Simulation summary

α-cristobalite SiO2(101) with 4.9 single silanols per nm², reaction O-ZrCl3* + H2O + H2O → O-ZrCl2(OH)* + HCl + H2O (co-reactant's ligand exchange; following O-H* + ZrCl4 → O-ZrCl3* + HCl; the grafted Zr is bonded to one O and one OH of the surface), 1.63 nm² cell / rev-vdW-DF2//r2SCAN+rVV10 (remark: r2SCAN+rVV10 missed its lab check on barriers) / energy barrier measured from the adsorbed state 1.21 eV / apparent barrier referenced to separated reactants -0.49 eV / reverse reaction barrier relative to the adsorbed product state 0.20 eV / ΔE‡_overall, largest rise from any state to a subsequent one, desorption step included 1.94 eV
silicon (100) surface in the 2×1 reconstruction with one hydrogen atom at each end of every dimer, etch step (*Si)2(*SiH)SiF + HF(g) → (*Si)2SiF2 + *SiH2 (HF breaking the Si-Si dimer bond; biaxially strained by +2%), 1.23 nm² surface cell / RPBE//r2SCAN+rVV10 (remark: r2SCAN+rVV10 missed its lab check on barriers) / activation energy E_a with respect to the adsorbed reactant state 1.48 eV / ΔE‡ measured from the separated reactants 1.38 eV / activation energy of the reverse reaction 2.46 eV